formula; case; functional; remark; fluorine binding energy relative to the interstitial 8.4 Å inside Si0.75Ge0.25, with the Fermi level at the valence band maximum of Si0.75Ge0.25 (positive if bound) [eV]; binding energy (positive if bound) relative to interstitial F 8.4 Å into the Si0.75Ge0.25, Fermi level at mid-gap of Si0.75Ge0.25 [eV]
F added to a regular Si-Si bond near the interface of SiO2 on Si-strained Si0.75Ge0.25(001); 1.6 Å into the Si0.75Ge0.25 from interface 1; DFT-r2SCAN; "one site in one model; not checked against measurements"; 1.14; 1.14